compound	system	theory	remark	result
amorphous InGaZnO4 (cooled at 270 K/ps)	In atom (bonded to 5 O; to 6 O without the defect; 2.64 Å from the defect) at interstitial H (charge -1; as H on metal; nearest metals Ga at 1.5 Å, Zn at 2.5 Å, In at 2.6 Å, Zn at 2.9 Å and In at 3.3 Å)	LAK on r2SCAN geometries	such values missed their lab check, which had only other elements; a learned potential made the glass; usually not the lowest form at this charge	C_Q(¹¹⁵In) 269 MHz
amorphous SiO₂ film surface with an areal OH density of 4.1/nm²	reaction [C2H3O2]* + Hf(OiPr)4 → OiPr* + [C2H3O2]Hf(OiPr)3 (Hf(OiPr)4 = tetraisopropoxohafnium) at a full inhibitor layer of acetic acid (bound by AcOH + OH* → C2H3O2* + H2O; 3.4 per nm²), cell footprint 1.45 nm²	r2SCAN+rVV10	an unconfirmed saddle; one patch of a glass that a learned potential made; the slab has a lower form	QTAIM charge of the reacting Si atom at the transition state 3.32 e; QTAIM charge of the reacting Hf atom at the transition state 2.67 e
amorphous HfO2 with 6.7 OH per nm²	reaction O-H* + Ru(tmm)(CO)3 → O-Ru(CO)3(tmm·H)* (Ru(tmm)(CO)3 = tricarbonyl(trimethylenemethane)ruthenium) at a full inhibitor layer of (dimethylamino)trimethylsilane (bound by SiMe3(NMe2) + H* → SiC3H9* + C2H7N; 2.5 per nm²), 1.19 nm² cell	rev-vdW-DF2//r2SCAN+rVV10	not checked against measurements; one patch of a glass that a learned potential made	final-state energy with products adsorbed, relative to reactants at infinite separation 0.80 eV